First-principles data

According to RPBE, the tetragonal ZrO₂ (100) surface (film thickness 9.0 Å) has an ionisation energy of 4.8 eV.
According to DFT-PBE, a film, in (100) orientation, of In₂AlN₃ (thickness t ≈ 10 Å (ordered-cell indices), Sb substitution at the outermost In sites) has an ionisation energy of 5.0 eV.
At the BLYP level, the A-type Y₂O₃ (0001) surface (space group #164) (film thickness 17.3 Å) shows an ionisation energy of 6.0 eV.
According to LAK, the (110) surface of zinc-blende GaSb (space group F-43m) (4.3 Å film) has an ionisation energy of 4.9 eV. As measured, it has an ionisation energy of 4.76 eV (single crystal, (110) face, photoelectric threshold).
At the DFT-PBEsol level, the (010) surface of In3PAs2 (space group Imm2) (12.8 Å film) shows an ionisation energy of 4.9 eV.
According to SCAN, a 2D slab of SnGeSSe₃ (space group #6) (N = 2 layers) (remark: doubtful) has an ionisation energy of 5.9 eV.
According to DFT-PBE, the Sc₃Al₂N₅ (100) surface (space group #12) (film thickness 17.7 Å) has an ionisation energy of 5.0 eV.
According to DFT-PBE, the Hg₂SSe (010) surface (space group #8) (film thickness 8.5 Å) has an ionisation energy of 5.5 eV.
At the DFT-PBEsol level, the beta-Ag₂Te (010) surface (space group #14) (film thickness 4.4 Å) shows an ionisation energy of 4.2 eV.
At the rSCAN level, the PbSiC₂ (11-20) surface (space group #156) (film thickness 5.1 Å) shows an ionisation energy of 4.8 eV.
At the PBEsol+D3(BJ) level, a 2D slab of Bi₂Te₂S (space group #166) (N = 2 layers) shows an ionisation energy of 5.2 eV.
According to DFT-PBEsol, the Ge₂Sc₂Se₂Te₃ (010) surface (space group #8) (film thickness 11.4 Å) has an ionisation energy of 4.7 eV.
At the HSE06@PBE level, a (001) film of HfO2 (about 8 Å thick) shows an ionisation energy of 6.4 eV.
At the DFT-r2SCAN level, the (11-20) surface of In3Ga2As5 (space group Cm) (6.3 Å film) shows an ionisation energy of 5.2 eV.
At the DFT-PBE level, the (11-20) surface of LaYO3 (space group P3m1) (3.8 Å film) shows an ionisation energy of 4.3 eV.
According to DFT-PBEsol, the ScCu₂InO₄ (010) surface (space group #12) (film thickness 8.1 Å) has an ionisation energy of 4.4 eV.
According to DFT (LDA), the Pb₅SSe₂Te₂ (010) surface (space group #160) (film thickness 8.8 Å) has an ionisation energy of 5.0 eV.
According to HSE06+D3(BJ), the Li₂Ag₂Cl₃Br (11-20) surface (space group #160) (film thickness 9.5 Å) has an ionisation energy of 7.2 eV.
According to DFT-PBE, the rhombohedral perovskite LaGaO₃ (11-20) surface (film thickness 5.6 Å) has an ionisation energy of 5.8 eV.
At the DFT-PBE level, the (010) surface of ZnBi (space group Pbca) (4.1 Å film) shows an ionisation energy of 4.3 eV.
At the DFT-PBEsol level, the (11-20) surface of B2NP (space group R3m) (5.8 Å film) shows an ionisation energy of 5.4 eV.
At the DFT-PBEsol level, the Sc₃Ga₂N₅ (100) surface (space group #12) (film thickness 18.0 Å) shows an ionisation energy of 4.4 eV.
According to rVV10, a sheet of GeSb2Se2Te2 (space group R3m) (1 layer) (remark: doubtful) has an ionisation energy of 6.0 eV.
At the PBE+D3(BJ) level, the (11-20) surface of SrCaSTe (space group R3m) (8.8 Å film) shows an ionisation energy of 4.4 eV.
At the DFT-HSE06 level, the (11-20) surface of wurtzite MgTe (space group P63mc) (6.9 Å film) shows an ionisation energy of 6.3 eV.
At the HSE06@PBE level, the 4H-ZnS (11-20) surface (film thickness 5.7 Å) shows an ionisation energy of 7.0 eV. As measured, ZnS (phase not stated) has an ionisation energy of 7.5 eV.
According to DFT-PBEsol, the (001) surface of Ge (space group P43212) (10.5 Å film, hydrogen-capped) has an ionisation energy of 5.1 eV.
According to DFT-r2SCAN, the GeSiN₂O (010) surface (space group #8) (film thickness 8.9 Å) has an ionisation energy of 6.8 eV.
At the DFT-PBEsol level, a 2D slab of Sb₂SeTe₂ (remark: doubtful) shows an ionisation energy of 5.5 eV.
At the DFT-PBE level, a sheet of CrOCl shows an ionisation energy of 5.8 eV.
At the r2SCAN+rVV10 level, a sheet of MoO3-II (space group P21/m) (1 layer) shows an ionisation energy of 8.9 eV. Measurements on MoO3 (Pnma) find an ionisation energy of 9.5 eV.
According to DFT-PBE, a sheet of Hf3ZrSe8 has an ionisation energy of 5.6 eV.